Calculated properties

According to DFT (r2SCAN), a Zn atom (bonded to 4 O; 3.42 Å from the defect) at an O vacancy holding one H (charge -1; as H on metal; the missing O was bonded to 1 In and 2 Ga; nearest metals Ga at 1.6 Å, In at 2.1 Å, Ga at 2.5 Å, Zn at 3.4 Å and In at 3.5 Å) in low-density amorphous structure of InGaZnO4 at 5.53 grams per cubic centimetre (remark: such values missed their lab check; a learned potential made the glass; metals trap two of the electrons, and in HSE06 such forms are almost never as stable as charge +1; includes a lasting rearrangement of the glass) has a quadrupole coupling C_Q of ⁶⁷Zn of 14.5 MHz and a field-gradient asymmetry η of 0.34.
According to HSE06 on r2SCAN geometries, a Zn atom (bonded to 4 O; to 5 O without the defect; 3.02 Å from the defect) at an O vacancy holding two H (charge +2; as one H on metal and a hydroxyl; the missing O was bonded to 1 In and 3 Zn; nearest metals Zn at 1.9 Å, Zn at 1.9 Å, In at 2.4 Å, Zn at 2.5 Å and Zn at 3.0 Å) in a-In-Zn-O (cation ratio In:Zn = 1:3) (remark: such values missed their lab check; a learned potential made the glass) has a quadrupole coupling C_Q of ⁶⁷Zn of 17.8 MHz.
At the DFT (r2SCAN) level, a Zn atom (bonded to 4 O at 1.91 to 2.28 Å) in a-In-Zn-O (cation ratio In:Zn = 1:2) (quenched, defect-free, sample ID 1) (remark: such values missed their lab check; a learned potential made the glass) shows a quadrupole coupling C_Q of ⁶⁷Zn of 51.8 MHz and a field-gradient asymmetry η of 0.48.
According to HSE06 on r2SCAN geometries, a Zn atom (bonded to 3 O; to 4 O without the defect; 2.49 Å from the defect) at an O vacancy holding one H (charge +1; as H on metal; the missing O was bonded to 2 In and 2 Zn; nearest metals Zn at 2.0 Å, In at 2.2 Å, In at 2.2 Å, Zn at 2.5 Å and Zn at 3.5 Å) in amorphous multicomponent oxide with In, Ga and Zn cations in a mole ratio of 2:1:1 (remark: such values missed their lab check; a learned potential made the glass) has a quadrupole coupling C_Q of ⁶⁷Zn of 58.8 MHz.
According to LAK on r2SCAN geometries, a Zn atom (bonded to 4 O; 3.77 Å from the defect) at interstitial H (charge +1; as a hydroxyl; nearest metals Zn at 2.4 Å, Zn at 2.6 Å, Zn at 2.9 Å, In at 2.9 Å and In at 3.4 Å) in amorphous multicomponent oxide with In, Ga and Zn cations in a mole ratio of 1:1:2 (remark: such values missed their lab check; a learned potential made the glass) has a quadrupole coupling C_Q of ⁶⁷Zn of 21.3 MHz.
According to r2SCAN with semicore states, a Zn atom (bonded to 5 O at 1.96 to 2.15 Å) in amorphous multicomponent oxide with In, Ga and Zn cations in a mole ratio of 4:2:3 (quenched, defect-free, sample ID 6) (remark: such values missed their lab check; a learned potential made the glass) has a quadrupole coupling C_Q of ⁶⁷Zn of 26.3 MHz.
According to HSE06 on r2SCAN geometries, a Zn atom (bonded to 4 O; 3.51 Å from the defect) at an O vacancy holding one H (charge +1; as H on metal; the missing O was bonded to 3 Ga; nearest metals Ga at 1.7 Å, Ga at 2.0 Å, Ga at 2.2 Å, Ga at 3.5 Å and Ga at 3.5 Å) in amorphous multicomponent oxide with In, Ga and Zn cations in a mole ratio of 1:3:2 (remark: such values missed their lab check; a learned potential made the glass) has a quadrupole coupling C_Q of ⁶⁷Zn of 25.3 MHz.
According to LAK on r2SCAN geometries, a Zn atom (bonded to 4 O; 3.28 Å from the defect) at an O vacancy holding two H (charge +2; as one H on metal and a hydroxyl; the missing O was bonded to 1 In and 3 Zn; nearest metals Zn at 1.9 Å, Zn at 2.2 Å, In at 2.3 Å, Zn at 2.8 Å and Zn at 3.1 Å) in amorphous In-Zn oxide (In:Zn = 1:5) (remark: such values missed their lab check; a learned potential made the glass; the sign means little, as η is near 1) has a quadrupole coupling C_Q of ⁶⁷Zn of -26.6 MHz.
According to LAK on r2SCAN geometries, a Zn atom (bonded to 4 O; 2.33 Å from the defect) at interstitial H (charge -1; as a hydroxyl; nearest metals Zn at 2.2 Å, Zn at 2.3 Å, In at 2.5 Å, Zn at 2.7 Å and Zn at 2.9 Å) in amorphous In-Ga-Zn oxide (In:Ga:Zn = 1:1:4) (remark: such values missed their lab check; a learned potential made the glass; metals trap two of the electrons, and in HSE06 such forms are almost never as stable as charge +1; includes a lasting rearrangement of the glass) has a quadrupole coupling C_Q of ⁶⁷Zn of 25.7 MHz.
According to DFT (r2SCAN), a Zn atom (bonded to 4 O; 3.11 Å from the defect) at interstitial H (charge +1; as a hydroxyl; nearest metals Zn at 2.5 Å, Zn at 2.5 Å, Zn at 2.5 Å, In at 2.6 Å and Zn at 3.1 Å) in amorphous multicomponent oxide with In, Ga and Zn cations in a mole ratio of 1:3:6 (remark: such values missed their lab check; a learned potential made the glass) has a quadrupole coupling C_Q of ⁶⁷Zn of 22.6 MHz and a field-gradient asymmetry η of 0.41.
At the LAK on r2SCAN geometries level, a Zn atom (bonded to 4 O at 1.92 to 2.00 Å) in amorphous multicomponent oxide with In, Ga and Zn cations in a mole ratio of 5:1:6 (quenched, defect-free, sample ID 3) (remark: such values missed their lab check; a learned potential made the glass) shows a quadrupole coupling C_Q of ⁶⁷Zn of 10.9 MHz.
According to HSE06 on r2SCAN geometries, a Zn atom (bonded to 4 O; 2.23 Å from the defect) at an O vacancy (charge +2; the missing O was bonded to 1 In and 3 Zn; nearest metals Zn at 1.9 Å, In at 2.1 Å, Zn at 2.2 Å, Zn at 3.1 Å and Zn at 3.2 Å) in a-In-Zn-O (cation ratio In:Zn = 1:1) (remark: such values missed their lab check; a learned potential made the glass) has a quadrupole coupling C_Q of ⁶⁷Zn of 31.9 MHz.
At the DFT (r2SCAN) level, a Zn atom (bonded to 4 O; 2.97 Å from the defect) at an O vacancy (charge +2; the missing O was bonded to 4 Zn; nearest metals Zn at 2.2 Å, Zn at 2.6 Å, Zn at 3.0 Å, Ga at 3.1 Å and Zn at 3.2 Å) in a-Ga-Zn-O (cation ratio Ga:Zn = 1:2) (remark: such values missed their lab check; a learned potential made the glass) shows a quadrupole coupling C_Q of ⁶⁷Zn of 38.1 MHz and a field-gradient asymmetry η of 0.24.
According to LAK on r2SCAN geometries, a Zn atom (neighbours O at 1.96, 2.04 and 2.35 Å; H at 1.60 Å; nearest metal Ga at 2.64 Å; 1.6 Å from the defect) at an O vacancy holding one H (charge -1; as H on metal; the missing O was bonded to 1 Ga and 3 Zn; nearest metals Ga at 1.5 Å, Zn at 1.7 Å, Zn at 1.8 Å, Zn at 2.0 Å and Ga at 3.3 Å) in a-Ga-Zn-O (cation ratio Ga:Zn = 1:1) (remark: such values missed their lab check; a learned potential made the glass; metals trap two of the electrons, and in HSE06 such forms are almost never as stable as charge +1) has a quadrupole coupling C_Q of ⁶⁷Zn of -27.9 MHz and a field-gradient asymmetry η of 0.71.